Relaxed structures from a DFT study of In at the coincidence interface of Ru(0001) with β-Si3N4(0001)

They can include metastable forms and reference structures, such as a clean host or a free molecule. Learned potentials proposed many of the starting structures, and made any amorphous part.

A periodic cell (InN96Ru149Si72), relaxed in r2SCAN with the first 67 atoms held:
318
Lattice="13.5215 0 0 -6.7608 11.71 0 0 0 24.551" pbc="T T T"
Ru 2.24 0.791 0.638
Ru 4.955 5.45 0.638
Ru -3.128 5.488 0.618
Ru -0.438 5.472 0.638
Ru 6.314 7.772 0.618
Ru -3.189 10.163 0.618
Ru 4.944 0.763 0.735
Ru -0.457 0.888 0.662
Ru -1.814 3.144 0.735
Ru 6.22 3.066 0.662
Ru 9.002 3.11 0.68
Ru 7.588 5.405 0.707
Ru -1.715 7.775 0.707
Ru 0.995 7.759 0.662
Ru 3.627 7.806 0.735
Ru -0.434 10.147 0.68
Ru -5.877 10.243 0.707
Ru 4.95 10.166 0.68
Ru 7.614 0.785 0.839
Ru 10.392 0.82 0.839
Ru 3.578 3.05 0.823
Ru 0.849 3.183 0.823
Ru 2.329 5.48 0.823
Ru -4.508 7.808 0.788
Ru 2.273 10.108 0.839
N 11.282 1.07 21.818
N 2.063 1.39 21.819
N 6.953 1.432 21.818
N 4.525 4.998 21.819
N 0.169 5.326 21.819
N 8.827 5.316 21.804
N -2.257 8.893 21.804
N 2.044 9.211 21.818
N 6.948 9.215 21.804
Si 9.543 3.704 21.879
Si -1.563 5.524 21.944
Si 5.563 6.399 21.944
Si 5.194 9.401 21.879
Si -1.219 10.318 21.879
Si -4.003 11.5 21.944
N 4.497 0.027 22.009
Si 5.221 1.648 21.953
Si -1.186 2.462 21.953
N -2.228 3.9 22.009
Si 2.723 7.603 21.953
N 4.488 7.787 22.009
N 9.013 0.001 23.216
Si 10.805 0.17 23.215
Si 7.971 1.469 23.215
N 8.974 2.833 23.203
N 2.252 3.904 23.213
Si 8.375 6.158 23.232
N -4.508 7.808 23.184
Si -2.761 8.08 23.232
Si 7.904 9.185 23.232
Si 1.502 10.075 23.215
N -0.181 10.261 23.203
N 4.724 10.329 23.203
Si 1.597 2.174 23.281
Si 4.079 4.202 23.281
Si 1.082 5.337 23.281
N -0.166 2.264 23.372
N 4.882 2.631 23.372
N -2.109 6.414 23.38
N 6.606 6.427 23.38
N 2.041 6.818 23.372
N -4.501 10.583 23.38
Ru 10.338 3.922 2.733
Ru 4.981 8.602 2.735
Ru -1.808 10.898 2.736
Ru 0.91 1.54 2.777
Ru 3.59 1.505 2.802
Ru 6.285 1.567 2.782
Ru 11.732 1.577 2.785
Ru -0.498 3.938 2.807
Ru 2.249 3.905 2.818
Ru 4.963 3.925 2.776
Ru 7.646 3.887 2.771
Ru -1.833 6.232 2.845
Ru 0.873 6.244 2.778
Ru 9.011 6.201 2.754
Ru 3.653 6.263 2.808
Ru 6.306 6.271 2.836
Ru -3.12 8.606 2.758
Ru -0.435 8.586 2.763
Ru 2.254 8.566 2.785
Ru 7.622 8.612 2.754
Ru -4.492 10.914 2.841
Ru 6.298 10.946 2.761
Ru 8.989 1.58 2.859
Ru 0.89 10.901 2.862
Ru 3.629 10.938 2.861
Ru 2.239 0.773 4.906
Ru 4.947 0.764 4.928
Ru 7.636 0.774 4.937
Ru 10.364 0.788 4.928
Ru 13.058 0.779 4.921
Ru 0.877 3.112 4.921
Ru 3.601 3.11 4.921
Ru 6.297 3.116 4.918
Ru 9.005 3.139 4.915
Ru 11.699 3.12 4.931
Ru -0.463 5.468 4.911
Ru 2.243 5.477 4.923
Ru 4.952 5.46 4.914
Ru 7.654 5.454 4.899
Ru 10.348 5.451 4.933
Ru -1.809 7.81 4.905
Ru 0.893 7.803 4.926
Ru 3.6 7.813 4.932
Ru 6.293 7.82 4.915
Ru 9.004 7.805 4.9
Ru -3.154 10.14 4.918
Ru -0.479 10.135 4.921
Ru 2.254 10.133 4.93
Ru 4.966 10.133 4.919
Ru 7.642 10.145 4.904
Ru 2.237 3.902 7.039
Ru 9.012 6.257 7.028
Ru -3.184 8.575 7.043
Ru 7.663 8.572 7.047
Ru 9.01 1.548 7.07
Ru 11.725 1.543 7.088
Ru 0.885 1.56 7.086
Ru 3.591 1.573 7.088
Ru 6.295 1.558 7.066
Ru -0.451 3.885 7.091
Ru 4.924 3.9 7.066
Ru 7.655 3.894 7.061
Ru 10.366 3.89 7.06
Ru -1.821 6.243 7.091
Ru 0.894 6.242 7.087
Ru 3.577 6.235 7.095
Ru 6.292 6.246 7.059
Ru -0.465 8.589 7.066
Ru 2.222 8.573 7.089
Ru 4.926 8.588 7.066
Ru -4.527 10.922 7.077
Ru -1.81 10.931 7.065
Ru 0.882 10.927 7.083
Ru 3.593 10.92 7.085
Ru 6.29 10.922 7.065
Ru 9.005 3.102 9.147
Ru 7.709 5.453 9.102
Ru 6.302 7.822 9.129
Ru 13.075 0.743 9.249
Ru 2.23 0.795 9.159
Ru 4.932 0.827 9.187
Ru 7.652 0.787 9.203
Ru 10.359 0.761 9.206
Ru -1.77 3.08 9.211
Ru 3.605 3.129 9.242
Ru 6.284 3.138 9.151
Ru 4.924 5.433 9.16
Ru -0.443 5.452 9.159
Ru 10.309 5.453 9.179
Ru 0.846 7.799 9.245
Ru 3.531 7.775 9.211
Ru 8.992 7.793 9.226
Ru -1.843 7.853 9.157
Ru -3.169 10.12 9.15
Ru -0.462 10.146 9.206
Ru 2.221 10.135 9.211
Ru 4.933 10.147 9.207
Ru 7.609 10.096 9.153
Ru 0.885 3.087 9.257
Ru 2.211 5.478 9.259
Ru -1.853 6.264 11.115
Ru 6.334 6.289 11.095
Ru -4.529 10.88 11.114
Ru 2.25 3.901 11.249
Ru 4.894 8.469 11.222
Ru -1.888 11.036 11.211
Ru 11.697 1.416 11.285
Ru 9.033 1.463 11.253
Ru 6.369 1.587 11.252
Ru -0.382 3.886 11.341
Ru 10.485 3.891 11.265
Ru 0.816 6.212 11.347
Ru 9.047 6.228 11.348
Ru -3.141 8.601 11.308
Ru -0.566 8.556 11.333
Ru 2.118 8.645 11.289
Ru 7.586 8.585 11.316
Ru 3.52 10.928 11.257
Ru 6.373 10.86 11.328
Ru 0.908 10.969 11.263
Ru 0.957 1.506 11.365
Ru 3.549 1.649 11.371
Ru 4.881 3.976 11.368
Ru 3.54 6.171 11.381
In 7.613 3.931 11.517
N 2.124 1.402 13.222
N 4.515 5.055 13.231
N 0.217 5.339 13.227
N -2.126 8.773 13.221
N 7.033 9.369 13.231
N 11.354 1.213 13.331
N 6.849 1.371 13.322
Si 5.138 1.558 13.328
Si -1.127 2.574 13.324
Si -1.504 5.622 13.291
Si 5.667 6.389 13.286
Si 2.899 7.567 13.336
N 2.184 9.128 13.322
Si 5.324 9.538 13.312
Si -1.126 10.172 13.305
Si -4.027 11.461 13.28
Si 9.548 3.804 13.437
N -2.241 3.981 13.375
N 8.848 5.346 13.353
N 4.665 7.888 13.361
N -2.232 11.572 13.353
N 2.285 3.914 14.536
N 9.045 0.011 14.554
Si 10.795 0.262 14.63
Si 7.952 1.401 14.624
Si 1.611 2.304 14.631
Si 4.016 4.129 14.623
Si 1.244 5.32 14.629
N -4.472 7.845 14.617
Si -2.718 7.988 14.645
Si 1.624 10.076 14.628
N -0.131 2.514 14.739
N 4.7 2.505 14.72
N 8.992 2.841 14.736
Si 8.339 6.24 14.698
N 2.306 6.716 14.733
Si 8.022 9.266 14.65
N -0.133 10.23 14.707
N 4.77 10.371 14.708
N -4.492 10.672 14.748
N -1.996 6.412 14.751
N 6.599 6.381 14.751
N 4.547 0.014 16.11
N 11.295 1.065 16.118
N 2.06 1.443 16.108
N 7.002 1.444 16.111
Si 5.25 1.635 16.141
Si -1.178 2.482 16.146
N -2.231 3.906 16.125
N 4.539 4.949 16.102
N 0.257 5.348 16.1
N 8.812 5.343 16.144
Si -1.503 5.523 16.149
Si 5.568 6.389 16.147
N 4.53 7.823 16.116
N -2.219 8.86 16.099
N 2.066 9.241 16.118
N 7.006 9.262 16.096
Si 5.248 9.445 16.12
Si -1.175 10.284 16.119
Si -3.974 11.543 16.149
Si 9.524 3.725 16.162
Si 2.774 7.626 16.15
N 9.033 0.008 17.532
Si 10.79 0.202 17.539
Si 7.985 1.431 17.544
Si 1.56 2.297 17.545
N 2.275 3.912 17.528
Si 4.031 4.101 17.54
Si 1.232 5.338 17.544
N -4.49 7.819 17.536
Si -2.731 8.004 17.531
Si 7.992 9.248 17.534
Si 1.562 10.1 17.541
N -0.2 2.467 17.588
N 4.762 2.492 17.58
N 9.014 2.87 17.578
Si 8.313 6.204 17.562
N -1.994 6.393 17.581
N 6.55 6.373 17.591
N 2.259 6.776 17.584
N -0.2 10.273 17.558
N 4.76 10.3 17.555
N -4.498 10.687 17.579
N 4.516 0.008 19.029
N 11.299 1.042 18.984
N 2.03 1.428 18.988
N 6.991 1.453 18.981
Si 5.232 1.625 19.026
Si -1.196 2.482 19.029
Si 9.525 3.721 19.008
N -2.239 3.911 19.035
N 4.532 4.946 18.987
N 8.788 5.331 18.99
N 0.235 5.354 18.983
Si -1.525 5.527 19.024
Si 5.556 6.386 19.027
Si 2.758 7.621 19.031
N 4.516 7.811 19.034
N -2.226 8.849 18.971
N 2.024 9.23 18.985
N 6.994 9.263 18.968
Si 5.231 9.428 18.99
Si -1.2 10.292 18.99
Si -3.999 11.529 19.026
N 9.019 0.003 20.44
Si 10.782 0.184 20.407
Si 7.98 1.437 20.411
Si 1.544 2.29 20.421
N 9.023 2.865 20.426
N 2.258 3.907 20.444
Si 4.016 4.097 20.417
Si 1.214 5.334 20.421
Si 8.3 6.202 20.408
N -4.503 7.813 20.423
Si -2.748 7.996 20.396
Si 7.98 9.239 20.4
Si 1.533 10.097 20.41
N -0.225 10.285 20.423
N 4.738 10.277 20.42
N -0.211 2.466 20.475
N 4.741 2.489 20.469
N -2.024 6.386 20.467
N 6.544 6.38 20.473
N 2.244 6.765 20.471
N -4.507 10.669 20.466

A periodic cell (InN96Ru149Si72), relaxed in r2SCAN with the first 67 atoms held:
318
Lattice="13.5215 0 0 -6.7608 11.71 0 0 0 24.551" pbc="T T T"
Ru 2.24 0.791 0.638
Ru 4.955 5.45 0.638
Ru -3.128 5.488 0.618
Ru -0.438 5.472 0.638
Ru 6.314 7.772 0.618
Ru -3.189 10.163 0.618
Ru 4.944 0.763 0.735
Ru -0.457 0.888 0.662
Ru -1.814 3.144 0.735
Ru 6.22 3.066 0.662
Ru 9.002 3.11 0.68
Ru 7.588 5.405 0.707
Ru -1.715 7.775 0.707
Ru 0.995 7.759 0.662
Ru 3.627 7.806 0.735
Ru -0.434 10.147 0.68
Ru -5.877 10.243 0.707
Ru 4.95 10.166 0.68
Ru 7.614 0.785 0.839
Ru 10.392 0.82 0.839
Ru 3.578 3.05 0.823
Ru 0.849 3.183 0.823
Ru 2.329 5.48 0.823
Ru -4.508 7.808 0.788
Ru 2.273 10.108 0.839
N 11.282 1.07 21.818
N 2.063 1.39 21.819
N 6.953 1.432 21.818
N 4.525 4.998 21.819
N 0.169 5.326 21.819
N 8.827 5.316 21.804
N -2.257 8.893 21.804
N 2.044 9.211 21.818
N 6.948 9.215 21.804
Si 9.543 3.704 21.879
Si -1.563 5.524 21.944
Si 5.563 6.399 21.944
Si 5.194 9.401 21.879
Si -1.219 10.318 21.879
Si -4.003 11.5 21.944
N 4.497 0.027 22.009
Si 5.221 1.648 21.953
Si -1.186 2.462 21.953
N -2.228 3.9 22.009
Si 2.723 7.603 21.953
N 4.488 7.787 22.009
N 9.013 0.001 23.216
Si 10.805 0.17 23.215
Si 7.971 1.469 23.215
N 8.974 2.833 23.203
N 2.252 3.904 23.213
Si 8.375 6.158 23.232
N -4.508 7.808 23.184
Si -2.761 8.08 23.232
Si 7.904 9.185 23.232
Si 1.502 10.075 23.215
N -0.181 10.261 23.203
N 4.724 10.329 23.203
Si 1.597 2.174 23.281
Si 4.079 4.202 23.281
Si 1.082 5.337 23.281
N -0.166 2.264 23.372
N 4.882 2.631 23.372
N -2.109 6.414 23.38
N 6.606 6.427 23.38
N 2.041 6.818 23.372
N -4.501 10.583 23.38
Ru 10.342 3.92 2.737
Ru 4.987 8.602 2.735
Ru -1.803 10.9 2.734
Ru 0.915 1.542 2.789
Ru 3.597 1.509 2.801
Ru 6.29 1.57 2.788
Ru 11.735 1.578 2.783
Ru -0.493 3.941 2.8
Ru 2.257 3.905 2.818
Ru 4.968 3.924 2.78
Ru 7.652 3.89 2.763
Ru -1.825 6.235 2.842
Ru 0.878 6.245 2.776
Ru 9.013 6.202 2.757
Ru 3.658 6.264 2.808
Ru 6.315 6.27 2.841
Ru -3.115 8.607 2.756
Ru -0.43 8.588 2.762
Ru 2.259 8.567 2.784
Ru 7.626 8.614 2.756
Ru -4.487 10.916 2.838
Ru 6.302 10.947 2.761
Ru 8.995 1.583 2.862
Ru 0.895 10.903 2.861
Ru 3.635 10.939 2.859
Ru 2.251 0.774 4.909
Ru 4.963 0.771 4.932
Ru 7.647 0.778 4.93
Ru 10.367 0.793 4.929
Ru 13.067 0.78 4.925
Ru 0.887 3.117 4.915
Ru 3.619 3.115 4.932
Ru 6.311 3.12 4.925
Ru 9.017 3.143 4.923
Ru 11.708 3.12 4.941
Ru -0.455 5.469 4.905
Ru 2.255 5.481 4.924
Ru 4.964 5.463 4.909
Ru 7.667 5.456 4.905
Ru 10.359 5.452 4.923
Ru -4.508 7.806 4.904
Ru -1.799 7.814 4.899
Ru 0.903 7.805 4.924
Ru 3.609 7.816 4.93
Ru 6.306 7.819 4.919
Ru -3.14 10.142 4.912
Ru -0.471 10.141 4.922
Ru 2.262 10.136 4.929
Ru 4.971 10.132 4.92
Ru 7.651 10.149 4.914
Ru 2.262 3.905 7.035
Ru 9.024 6.26 7.043
Ru -3.166 8.583 7.045
Ru 0.905 1.567 7.09
Ru 3.616 1.582 7.077
Ru 6.316 1.583 7.09
Ru 9.021 1.562 7.087
Ru 11.727 1.556 7.073
Ru -0.443 3.897 7.074
Ru 4.957 3.9 7.091
Ru 7.675 3.901 7.066
Ru 10.381 3.883 7.079
Ru 0.912 6.247 7.089
Ru 3.592 6.241 7.087
Ru 6.323 6.24 7.078
Ru -1.798 6.254 7.079
Ru -0.452 8.595 7.064
Ru 2.238 8.579 7.082
Ru 4.946 8.586 7.065
Ru 7.676 8.576 7.052
Ru -4.508 10.919 7.068
Ru -1.794 10.939 7.064
Ru 0.898 10.935 7.081
Ru 3.604 10.925 7.088
Ru 6.302 10.916 7.057
Ru 2.258 0.791 9.132
Ru 10.357 5.467 9.15
Ru 6.327 7.811 9.149
Ru -3.148 10.129 9.136
Ru 13.092 0.738 9.178
Ru 7.669 0.795 9.214
Ru 10.37 0.772 9.211
Ru 4.962 0.852 9.21
Ru -1.729 3.077 9.218
Ru 0.912 3.106 9.182
Ru 9.021 3.108 9.213
Ru 6.334 3.162 9.241
Ru -0.422 5.453 9.152
Ru 4.943 5.453 9.158
Ru 7.733 5.455 9.15
Ru -4.5 7.804 9.231
Ru 0.863 7.808 9.242
Ru 3.545 7.776 9.206
Ru -1.826 7.859 9.153
Ru 2.233 10.142 9.206
Ru 4.94 10.145 9.197
Ru 7.627 10.101 9.152
Ru -0.445 10.156 9.207
Ru 3.637 3.133 9.259
Ru 2.23 5.492 9.252
Ru -1.818 6.261 11.104
Ru 6.371 6.258 11.112
Ru -4.501 10.824 11.139
Ru 2.281 3.939 11.24
Ru 10.502 3.906 11.226
Ru 4.908 8.479 11.207
Ru -1.879 11.036 11.209
Ru 11.691 1.421 11.296
Ru 9.044 1.497 11.264
Ru 6.413 1.641 11.276
Ru 4.979 4.005 11.35
Ru 7.696 4.003 11.327
Ru 9.047 6.187 11.305
Ru -0.547 8.562 11.327
Ru 7.614 8.584 11.313
Ru -3.123 8.65 11.31
Ru 2.126 8.655 11.283
Ru 6.314 10.772 11.331
Ru 3.553 10.925 11.251
Ru 0.936 10.972 11.265
Ru 3.661 1.664 11.361
Ru -0.338 3.926 11.413
Ru 0.835 6.229 11.353
Ru 3.544 6.156 11.378
In 0.894 1.475 11.599
N 4.506 5.037 13.223
N 0.153 5.3 13.225
N 8.652 5.299 13.222
N -2.149 8.774 13.223
N 7 9.374 13.228
N 11.29 1.251 13.347
N 6.825 1.388 13.317
Si 5.116 1.554 13.346
Si 9.357 3.737 13.311
Si -1.583 5.609 13.286
Si 5.629 6.392 13.282
Si 2.864 7.561 13.327
N 2.165 9.129 13.322
Si 5.287 9.542 13.32
Si -1.126 10.155 13.303
Si -4.004 11.439 13.315
N 2.231 1.382 13.382
Si -1.257 2.657 13.367
N 11.113 4.012 13.374
N 4.633 7.889 13.354
N -2.218 11.555 13.353
N 2.259 3.915 14.548
N 9.016 0.008 14.559
Si 10.764 0.269 14.637
Si 7.918 1.395 14.628
Si 3.996 4.124 14.625
Si 1.204 5.308 14.625
Si 8.275 6.214 14.64
N -4.509 7.812 14.576
Si -2.755 7.983 14.641
Si 7.995 9.25 14.644
Si 1.607 10.072 14.63
Si 1.597 2.3 14.684
N -0.17 2.525 14.733
N 4.694 2.511 14.736
N 8.925 2.841 14.71
N 6.553 6.391 14.747
N 2.267 6.712 14.723
N -0.148 10.222 14.711
N 4.743 10.377 14.716
N -2.041 6.406 14.75
N -4.492 10.633 14.768
N 4.522 0.011 16.113
N 11.27 1.064 16.126
N 6.976 1.425 16.117
Si 9.498 3.717 16.118
N 11.266 3.899 16.113
N 4.51 4.95 16.104
N 0.228 5.348 16.101
N 8.782 5.336 16.09
Si -1.534 5.516 16.146
Si 5.537 6.39 16.147
Si 2.745 7.621 16.143
N 4.501 7.823 16.113
N -2.244 8.853 16.093
N 2.047 9.236 16.118
N 6.984 9.254 16.095
Si 5.225 9.444 16.123
Si -1.198 10.28 16.117
N 2.021 1.431 16.15
Si 5.228 1.632 16.15
Si -1.201 2.478 16.155
Si -3.999 11.533 16.161
N 9.016 0.004 17.535
Si 10.773 0.199 17.546
Si 7.97 1.428 17.541
N 2.253 3.909 17.535
Si 4.01 4.099 17.543
Si 1.211 5.337 17.542
Si 8.297 6.197 17.529
N -4.507 7.811 17.519
Si -2.749 8 17.529
Si 7.974 9.24 17.532
Si 1.544 10.096 17.541
Si 1.537 2.294 17.571
N -0.221 2.468 17.596
N 4.744 2.491 17.587
N 8.996 2.871 17.555
N -2.016 6.386 17.58
N 6.534 6.368 17.58
N 2.24 6.773 17.581
N -0.218 10.266 17.555
N 4.746 10.298 17.56
N -4.515 10.678 17.591
N 4.505 0.006 19.032
N 11.286 1.04 18.988
N 2.017 1.424 19.003
N 6.982 1.454 18.982
Si 5.221 1.624 19.029
Si -1.212 2.482 19.035
Si 9.511 3.719 18.99
N -2.254 3.91 19.032
N 4.52 4.944 18.986
N 8.775 5.329 18.967
N 0.221 5.354 18.985
Si -1.539 5.524 19.024
Si 5.549 6.382 19.024
Si 2.748 7.619 19.027
N 4.506 7.807 19.03
N -2.239 8.845 18.969
N 2.014 9.227 18.983
N 6.984 9.256 18.97
Si 5.221 9.424 18.992
Si -1.212 10.288 18.99
Si -4.011 11.525 19.032
N 9.013 0.002 20.442
Si 10.775 0.182 20.41
Si 7.976 1.438 20.409
Si 1.537 2.291 20.428
N 9.017 2.869 20.42
N 2.252 3.908 20.446
Si 4.011 4.096 20.419
Si 1.208 5.335 20.419
Si 8.297 6.197 20.398
N -4.507 7.808 20.418
Si -2.753 7.995 20.397
Si 7.976 9.235 20.399
Si 1.528 10.095 20.409
N -0.231 10.283 20.421
N 4.732 10.275 20.421
N -0.217 2.468 20.475
N 4.736 2.489 20.473
N -2.03 6.384 20.468
N 6.541 6.376 20.468
N 2.239 6.765 20.47
N -4.511 10.665 20.471

A periodic cell (InN96Ru149Si72), relaxed in r2SCAN with the first 67 atoms held:
318
Lattice="13.5215 0 0 -6.7608 11.71 0 0 0 24.551" pbc="T T T"
Ru 2.24 0.791 0.638
Ru 4.955 5.45 0.638
Ru -3.128 5.488 0.618
Ru -0.438 5.472 0.638
Ru 6.314 7.772 0.618
Ru -3.189 10.163 0.618
Ru 4.944 0.763 0.735
Ru -0.457 0.888 0.662
Ru -1.814 3.144 0.735
Ru 6.22 3.066 0.662
Ru 9.002 3.11 0.68
Ru 7.588 5.405 0.707
Ru -1.715 7.775 0.707
Ru 0.995 7.759 0.662
Ru 3.627 7.806 0.735
Ru -0.434 10.147 0.68
Ru -5.877 10.243 0.707
Ru 4.95 10.166 0.68
Ru 7.614 0.785 0.839
Ru 10.392 0.82 0.839
Ru 3.578 3.05 0.823
Ru 0.849 3.183 0.823
Ru 2.329 5.48 0.823
Ru -4.508 7.808 0.788
Ru 2.273 10.108 0.839
N 11.282 1.07 21.818
N 2.063 1.39 21.819
N 6.953 1.432 21.818
N 4.525 4.998 21.819
N 0.169 5.326 21.819
N 8.827 5.316 21.804
N -2.257 8.893 21.804
N 2.044 9.211 21.818
N 6.948 9.215 21.804
Si 9.543 3.704 21.879
Si -1.563 5.524 21.944
Si 5.563 6.399 21.944
Si 5.194 9.401 21.879
Si -1.219 10.318 21.879
Si -4.003 11.5 21.944
N 4.497 0.027 22.009
Si 5.221 1.648 21.953
Si -1.186 2.462 21.953
N -2.228 3.9 22.009
Si 2.723 7.603 21.953
N 4.488 7.787 22.009
N 9.013 0.001 23.216
Si 10.805 0.17 23.215
Si 7.971 1.469 23.215
N 8.974 2.833 23.203
N 2.252 3.904 23.213
Si 8.375 6.158 23.232
N -4.508 7.808 23.184
Si -2.761 8.08 23.232
Si 7.904 9.185 23.232
Si 1.502 10.075 23.215
N -0.181 10.261 23.203
N 4.724 10.329 23.203
Si 1.597 2.174 23.281
Si 4.079 4.202 23.281
Si 1.082 5.337 23.281
N -0.166 2.264 23.372
N 4.882 2.631 23.372
N -2.109 6.414 23.38
N 6.606 6.427 23.38
N 2.041 6.818 23.372
N -4.501 10.583 23.38
Ru 10.342 3.923 2.734
Ru 4.987 8.604 2.735
Ru -1.801 10.901 2.735
Ru 0.92 1.541 2.772
Ru 3.599 1.508 2.803
Ru 6.292 1.571 2.785
Ru 11.737 1.577 2.783
Ru -0.489 3.941 2.811
Ru 2.258 3.907 2.817
Ru 4.971 3.928 2.778
Ru 7.652 3.892 2.762
Ru -1.824 6.238 2.837
Ru 0.881 6.247 2.775
Ru 9.014 6.204 2.756
Ru 3.659 6.266 2.808
Ru 6.315 6.272 2.841
Ru -3.114 8.61 2.755
Ru -0.429 8.589 2.759
Ru 2.261 8.568 2.785
Ru 7.627 8.614 2.756
Ru -4.484 10.918 2.84
Ru 6.302 10.949 2.763
Ru 8.995 1.585 2.859
Ru 0.898 10.903 2.861
Ru 3.637 10.939 2.86
Ru -0.449 0.781 4.925
Ru 2.256 0.777 4.904
Ru 4.965 0.775 4.93
Ru 7.651 0.782 4.928
Ru 10.37 0.792 4.926
Ru 0.891 3.119 4.913
Ru 3.625 3.117 4.92
Ru 6.313 3.123 4.923
Ru 9.014 3.145 4.92
Ru 11.709 3.127 4.926
Ru -0.451 5.473 4.906
Ru 2.258 5.482 4.928
Ru 4.966 5.466 4.909
Ru 7.669 5.46 4.902
Ru 10.358 5.458 4.918
Ru -4.505 7.81 4.903
Ru -1.797 7.822 4.896
Ru 0.908 7.813 4.922
Ru 3.615 7.818 4.933
Ru 6.308 7.821 4.921
Ru -3.139 10.149 4.915
Ru -0.467 10.143 4.92
Ru 2.267 10.139 4.93
Ru 4.977 10.137 4.923
Ru 7.654 10.151 4.903
Ru 2.273 3.914 7.027
Ru 9.028 6.265 7.047
Ru -3.164 8.59 7.045
Ru 7.68 8.58 7.045
Ru 0.909 1.548 7.056
Ru 11.745 1.532 7.057
Ru 3.623 1.583 7.09
Ru 6.323 1.587 7.085
Ru 9.029 1.567 7.078
Ru -0.428 3.903 7.077
Ru 4.966 3.906 7.083
Ru 7.675 3.906 7.065
Ru 10.369 3.902 7.054
Ru 3.592 6.241 7.096
Ru 6.324 6.247 7.081
Ru -1.804 6.27 7.065
Ru 0.925 6.257 7.068
Ru -0.445 8.601 7.058
Ru 2.244 8.587 7.087
Ru 4.951 8.591 7.073
Ru -4.504 10.929 7.076
Ru -1.787 10.949 7.066
Ru 0.909 10.94 7.08
Ru 3.613 10.93 7.085
Ru 6.312 10.932 7.07
Ru -1.772 3.076 9.108
Ru 0.943 3.087 9.14
Ru -3.161 5.48 9.147
Ru -0.431 5.492 9.113
Ru -1.818 7.876 9.141
Ru -3.145 10.139 9.149
Ru 2.257 0.804 9.152
Ru 7.678 0.799 9.21
Ru 10.393 0.773 9.212
Ru 4.977 0.853 9.209
Ru 3.656 3.14 9.246
Ru 9.023 3.113 9.199
Ru 6.342 3.165 9.245
Ru 4.945 5.455 9.164
Ru 7.735 5.461 9.154
Ru -4.501 7.814 9.232
Ru 0.874 7.813 9.239
Ru 3.551 7.781 9.208
Ru 6.331 7.817 9.151
Ru 7.633 10.102 9.15
Ru -0.432 10.163 9.198
Ru 2.256 10.152 9.213
Ru 4.957 10.158 9.209
Ru -0.422 0.764 9.258
Ru 2.216 5.493 9.273
Ru -1.86 6.315 11.126
Ru 6.373 6.267 11.116
Ru -4.51 10.891 11.107
Ru 10.483 3.92 11.201
Ru 4.912 8.473 11.219
Ru -1.849 11.029 11.218
Ru 11.741 1.416 11.335
Ru 9.056 1.509 11.261
Ru 6.448 1.636 11.287
Ru 2.349 3.901 11.251
Ru 4.98 3.99 11.345
Ru 7.726 3.995 11.318
Ru 9.052 6.199 11.316
Ru -3.106 8.631 11.31
Ru -0.536 8.579 11.307
Ru 7.602 8.593 11.311
Ru 2.135 8.655 11.283
Ru 3.566 10.945 11.265
Ru 6.396 10.857 11.328
Ru 0.949 10.987 11.252
Ru 1.011 1.448 11.37
Ru 3.584 1.65 11.367
In -0.31 3.861 11.363
Ru 3.542 6.154 11.391
Ru 0.862 6.283 11.387
N 2.102 1.386 13.236
N 4.494 5.022 13.22
N 8.678 5.287 13.23
N -2.186 8.76 13.245
N 6.989 9.377 13.228
N 6.811 1.387 13.325
Si 5.103 1.548 13.329
Si 9.389 3.725 13.305
N 0.146 5.447 13.314
Si -1.579 5.629 13.315
Si 5.62 6.376 13.281
Si 2.853 7.547 13.342
N 2.13 9.102 13.331
Si 5.279 9.531 13.315
Si -1.18 10.145 13.319
Si -4.051 11.446 13.286
N 11.189 1.161 13.352
Si -1.333 2.511 13.434
N 11.169 3.972 13.352
N 4.624 7.876 13.358
N -2.258 11.562 13.355
N 2.222 3.912 14.528
Si 7.905 1.389 14.633
Si 1.554 2.294 14.622
Si 3.966 4.114 14.62
Si 8.268 6.201 14.643
N 8.988 7.807 14.587
Si 7.978 9.247 14.642
Si 1.568 10.044 14.638
N 2.211 11.688 14.59
Si 10.712 0.212 14.673
N -0.207 2.481 14.736
N 4.652 2.491 14.722
N 8.934 2.829 14.704
Si 1.194 5.341 14.658
N 6.545 6.37 14.745
Si -2.783 7.971 14.66
N -0.183 10.208 14.714
N 4.724 10.347 14.723
N -4.521 10.646 14.748
N -2.094 6.385 14.78
N 2.297 6.701 14.755
N 4.506 0.003 16.113
N 11.247 1.044 16.134
N 2.009 1.432 16.101
N 6.96 1.432 16.119
Si 5.209 1.626 16.143
Si 9.485 3.708 16.12
N 11.254 3.885 16.121
N 4.499 4.934 16.098
N 0.214 5.346 16.129
N 8.769 5.324 16.095
Si 5.53 6.373 16.146
N 4.503 7.812 16.129
N -2.266 8.846 16.105
N 2.028 9.221 16.126
N 6.976 9.251 16.097
Si 5.22 9.428 16.132
Si -1.22 10.271 16.125
Si -4.015 11.531 16.146
Si -1.224 2.461 16.173
Si -1.549 5.506 16.163
Si 2.751 7.615 16.163
Si 7.957 1.424 17.543
Si 1.534 2.287 17.544
N 2.245 3.903 17.53
Si 4.002 4.092 17.541
Si 8.288 6.188 17.532
N 9.004 7.804 17.525
Si -2.761 7.991 17.54
Si 7.967 9.235 17.532
Si 1.531 10.087 17.546
N 2.241 11.706 17.545
Si 10.758 0.187 17.559
N -0.227 2.453 17.594
N 4.73 2.482 17.584
N 8.988 2.863 17.557
Si 1.205 5.332 17.557
N -2.029 6.378 17.595
N 6.526 6.356 17.58
N 2.239 6.764 17.596
N -0.231 10.26 17.557
N 4.735 10.289 17.565
N -4.527 10.678 17.581
N 4.499 0.002 19.031
N 11.28 1.035 18.991
N 2.014 1.422 18.986
N 6.973 1.451 18.985
Si 5.213 1.62 19.028
Si -1.214 2.474 19.038
Si 9.507 3.713 18.991
N 11.266 3.902 19.035
N 4.516 4.938 18.985
N 0.216 5.348 18.997
N 8.771 5.323 18.969
Si -1.543 5.518 19.033
Si 5.544 6.377 19.025
Si 2.744 7.614 19.036
N 4.503 7.803 19.038
N -2.246 8.842 18.974
N 2.007 9.222 18.987
N 6.979 9.253 18.971
Si 5.216 9.418 18.997
Si -1.22 10.285 18.993
Si -4.017 11.522 19.024
N 9.01 0 20.444
Si 10.771 0.179 20.415
Si 7.973 1.437 20.409
Si 1.538 2.287 20.42
N 9.015 2.866 20.421
N 2.252 3.904 20.444
Si 4.009 4.094 20.42
Si 1.209 5.331 20.424
Si 8.294 6.194 20.398
N 9.011 7.806 20.419
Si -2.757 7.992 20.402
Si 7.974 9.234 20.398
Si 1.524 10.094 20.411
N -0.234 10.282 20.42
N 4.729 10.274 20.424
N -0.217 2.462 20.474
N 4.732 2.486 20.472
N -2.035 6.382 20.473
N 6.538 6.373 20.467
N 2.239 6.761 20.476
N -4.515 10.666 20.468
